Calculated properties

DFT-HSE06 gives a substitutional N impurity at the O site neighboring a substitutional Sn impurity at the Hf site (N<sub>O</sub>–Sn<sub>Hf</sub>) in monoclinic hafnium dioxide [P2<sub>1</sub>/c] (charge +2, spin 1/2, on the O site with 3 Hf at a mean 2.08 Å, about C1 symmetry, nucleus: Sn with 6 O at 2.01 to 2.21 Å, part of the defect, 3.15 Å from the atom with the most spin) a N↑ − N↓ in the atom's Voronoi cell of 0.000 electrons.

PBEsol on HSE06 geometries gives a substitutional As impurity at the Si site neighboring a substitutional Cl impurity at the C site (As<sub>Si</sub>–Cl<sub>C</sub>) in 4H-silicon carbide (4H polytype, charge +1, spin 1/2, on the hexagonal site of C and the hexagonal site of Si, about Cs symmetry, nucleus: Si with 4 C at 1.88 to 1.90 Å, 2.65 Å from the atom with the most spin, mean of 2 alike) a N↑ − N↓ in the atom's Voronoi cell of 0.044 electrons.